DFT (r2SCAN) predicts that LiMgPd2In2 (P-3m1) has a mean Bader basin volume V_Bader of Li of 3.5 Å3, a mean Bader basin volume V_Bader of Mg of 6.2 Å3, a mean Bader basin volume V_Bader of Pd of 24.4 Å3 and a mean Bader basin volume V_Bader of In of 21.8 Å3.

r2SCAN+rVV10 gives B3N3H6Cl6 (Pnma) a mean Bader basin volume V_Bader of B of 1.9 Å3, a mean Bader basin volume V_Bader of N of 12.2 Å3, a mean Bader basin volume V_Bader of H of 3.3 Å3 and a mean Bader basin volume V_Bader of Cl of 30.6 Å3.

DFT (r2SCAN) predicts that Sc2Rh12Si7 (P-3) has a mean Bader basin volume V_Bader of Sc of 11.2 Å3, a mean Bader basin volume V_Bader of Rh of 17.2 Å3 and a mean Bader basin volume V_Bader of Si of 10.4 Å3.

r2SCAN+U gives Fe5P6TeO24 (P1) a mean Bader basin volume V_Bader of Fe of 8.9 Å3, a mean Bader basin volume V_Bader of P of 2.8 Å3, a mean Bader basin volume V_Bader of Te of 12.2 Å3 and a mean Bader basin volume V_Bader of O of 15.2 Å3.

r2SCAN+rVV10 gives CsAgScTe3 (P21/m) a mean Bader basin volume V_Bader of Cs of 38.7 Å3, a mean Bader basin volume V_Bader of Ag of 21.4 Å3, a mean Bader basin volume V_Bader of Sc of 11.7 Å3 and a mean Bader basin volume V_Bader of Te of 43.1 Å3.

DFT (r2SCAN) gives CuNb2Te4 (Pm) a mean Bader basin volume V_Bader of Cu of 16.5 Å3, a mean Bader basin volume V_Bader of Nb of 15.9 Å3 and a mean Bader basin volume V_Bader of Te of 31.6 Å3.

DFT (r2SCAN) predicts that CeYCu2O2Te2 (P4mm) has a mean Bader basin volume V_Bader of Ce of 18.9 Å3, a mean Bader basin volume V_Bader of Y of 14.3 Å3, a mean Bader basin volume V_Bader of Cu of 14.4 Å3, a mean Bader basin volume V_Bader of O of 13.3 Å3 and a mean Bader basin volume V_Bader of Te of 33.0 Å3.

DFT (r2SCAN) predicts that Zr6NbBi2 (P-62m) has a mean Bader basin volume V_Bader of Zr of 19.1 Å3, a mean Bader basin volume V_Bader of Nb of 28.1 Å3 and a mean Bader basin volume V_Bader of Bi of 33.0 Å3.

r2SCAN+rVV10 gives SbOF3 (Cmcm) a mean Bader basin volume V_Bader of Sb of 8.4 Å3, a mean Bader basin volume V_Bader of O of 14.5 Å3 and a mean Bader basin volume V_Bader of F of 13.6 Å3.

DFT (r2SCAN) gives Ca3Pd6PtB2 (R-3m) a mean Bader basin volume V_Bader of Ca of 13.6 Å3, a mean Bader basin volume V_Bader of Pd of 19.4 Å3, a mean Bader basin volume V_Bader of Pt of 26.0 Å3 and a mean Bader basin volume V_Bader of B of 7.4 Å3.

DFT (r2SCAN) predicts that Zr2CuGe (P2_1/m) has a mean Bader basin volume V_Bader of Zr of 15.8 Å3, a mean Bader basin volume V_Bader of Cu of 18.9 Å3 and a mean Bader basin volume V_Bader of Ge of 22.7 Å3.

r2SCAN+U+rVV10 predicts that CrSn2F6 (P-1) has a mean Bader basin volume V_Bader of Cr of 13.5 Å3, a mean Bader basin volume V_Bader of Sn of 20.2 Å3 and a mean Bader basin volume V_Bader of F of 14.1 Å3.

r2SCAN+U+rVV10 gives Rb2MnFeCl6 (Immm) a mean Bader basin volume V_Bader of Rb of 26.9 Å3, a mean Bader basin volume V_Bader of Mn of 10.9 Å3, a mean Bader basin volume V_Bader of Fe of 10.7 Å3 and a mean Bader basin volume V_Bader of Cl of 28.7 Å3.

DFT (r2SCAN) gives La3TaO7 (P-1) a mean Bader basin volume V_Bader of La of 18.7 Å3, a mean Bader basin volume V_Bader of Ta of 9.2 Å3 and a mean Bader basin volume V_Bader of O of 14.7 Å3.

DFT (r2SCAN) predicts that ScNiGa (C2/m) has a mean Bader basin volume V_Bader of Sc of 11.2 Å3, a mean Bader basin volume V_Bader of Ni of 17.6 Å3 and a mean Bader basin volume V_Bader of Ga of 18.2 Å3.

r2SCAN+rVV10 predicts that (H3O)2SO4·6H2O (Cc) has a mean Bader basin volume V_Bader of H of 1.6 Å3, a mean Bader basin volume V_Bader of S of 3.6 Å3 and a mean Bader basin volume V_Bader of O of 18.4 Å3.